Simulation summary

- Ba2CuHgO4 [P4/mmm]: r2SCAN largest local moment 0.48 Bohr magnetons, net magnetization 0.00 T, energy by which FM order is favored over the best competing order -52 meV per magnetic atom
- NV⁻ in diamond: VASP (PBE) zero-field splitting parameter D 2973 MHz, ¹³C anisotropic hyperfine parameter b (C1 site) 26.5 MHz
- tetragonal Sr₂MnIrGe₂ [#115]: r2SCAN ρ_calc 6.27 g cm⁻³, signed distance to the hull of all other phases (positive above) 68 meV/atom, E_coh per atom 4.19 eV/atom, DOS at the Fermi level 0.30 per eV per atom
- (0001) rhombohedral K₂Mg(CO₃)₂ surface [#166]: HSE06, with the vacuum from r2SCAN+rVV10 E_vac − E_VBM (HSE06) 4.51 eV, EA (HSE06, most stable surface) -1.74 eV
- cubic Au₂ZrSn [#225]: r2SCAN ρ_calc 12.55 g cm⁻³, E_coh per atom 4.30 eV/atom, DOS at the Fermi level 0.349 per eV per atom
- NbC on thirteen monolayers of aluminum nitride on GaN strained by −2.2%, with indium in atomic plane 2 of the channel: PBEsol (remark: planes in order from the GaN) sheet concentration Ns 23.5 10¹²/cm², average barrier height 2.10 eV, min. buckling of a nitride atomic layer 0.59 Å, two-dimensional electron gas (2DEG) depth 3.59 Å, intersubband energy separation ΔE 1.05 eV
- In₂AsP (thickness 1 µm, doping 3e16 cm⁻³): VASP (mBJ) BV 34.0 V, decimal logarithm of the current density due to tunnelling at breakdown -3.63 A/cm², ionization threshold energy for electrons 3.02 eV, electron drift speed at breakdown 0.462 10⁷ cm/s, electric field at αp = 10⁴ cm⁻¹ 0.359 MV/cm
- cadmium ejected from its lattice site in GaP under an applied strain of −2%: PBEsol Born-Oppenheimer dynamics with relativistic knock-on kinematics knock-on threshold electron energy 294 keV
- rhombohedral LaInTe₂ [#166]: r2SCAN+rVV10 magnetization M 0.00 μB/atom
- URh2B2C [I4/mmm]: r2SCAN (remark: the magnetic order is undecided) largest local moment 1.99 Bohr magnetons, net magnetization 0.00 T, absolute value of the spin polarization at EF 0.0 %, energy by which FM order is favored over the best competing order 0.0 meV per magnetic atom
- InSe: monolayer InSe with 1 F and 2 O added, structure cb125a: our DFT code (PBEsol) energy relative to the starting structure -4.30 eV
- LaIrSn [P-62m]: r2SCAN E_form -0.88 eV/atom
- (110) L12 ScAl₃ surface: r2SCAN+rVV10 workfunction 4.05 eV
- orthorhombic RbCu₂I₃ [#63]: HSE06 calculated min. direct gap 3.60 eV
- rhombohedral Ca₃Cu₂Si₂ [#166]: r2SCAN ρ_calc 2.96 g cm⁻³, signed distance to the hull of all other phases (positive above) 6 meV/atom, E_coh per atom 3.76 eV/atom, DOS at the Fermi level 0.53 per eV per atom
- rhombohedral CsPbBr₃ [#148]: r2SCAN+rVV10 ρ_calc 4.58 g cm⁻³, signed distance to the hull of all other phases (positive above) 62 meV/atom, E_coh per atom 3.08 eV/atom; vs lab value: CsPbBr3 (orthorhombic, Pnma): density 4.87 g/cm³ (300 K)
- HfZr2 [Cmcm], (111) surface: r2SCAN workfunction 3.35 eV
- Li2CaCu3 [P6/mmm]: r2SCAN E_form 0.01 eV/atom
- rhombohedral Hf₉Pb₄C₆ [#166]: r2SCAN+rVV10 volume 16.8 A^3/atom
- (0001) trigonal InSnF₃ surface [#147], against: Si: band alignment in G0W0 (on r2SCAN's bands) G0W0 ionization potential 6.73 eV, G0W0 electron affinity 2.43 eV, G0W0 conduction band offset at the most stable surface relative to silicon 2.19 eV, G₀W₀ hole barrier Φh from Si at the lowest-energy surface 0.79 eV, G0W0 min(CBO, VBO) vs. Si 0.79 eV
- Zr2TaNb [Immm], (011) surface: r2SCAN+rVV10 workfunction 3.68 eV
- MgCoSi [P4/nmm]: r2SCAN calculated bandgap 0.00 eV
- orthorhombic IrTeI [#59]: r2SCAN+rVV10 magnetization M 0.00 μB/atom
- tetragonal Ir₃B₂ [#139]: LDA volume 11.0 A^3/atom
- LaPdBi [Pmmn]: r2SCAN+rVV10 E_form -1.03 eV/atom
- Rh3Sn3Ge4 [Im-3m]: r2SCAN magnetization M 0.00 μB/atom
- tetragonal LiScO₂ [#141]: BEEF-vdW volume 10.4 A^3/atom
- Nb5Se6S4 [P-6m2]: PBE volume 23.5 A^3/atom
- monoclinic ordered Zr₀.₅Ti₀.₅Se₂ [#10]: optB86b-vdW E_form -1.24 eV/atom
- cubic Rb₃TlCl₄ [#229]: r2SCAN optical dielectric constant calculated with r2SCAN 3.17
- tetragonal Tb₅Ni₂Sb [#140]: r2SCAN ρ_calc 8.83 g cm⁻³, signed distance to the hull of all other phases (positive above) 13 meV/atom, DOS at the Fermi level 0.77 per eV per atom
- tetragonal PbSe₃ [#140]: r2SCAN+rVV10 magnetization M 0.00 μB/atom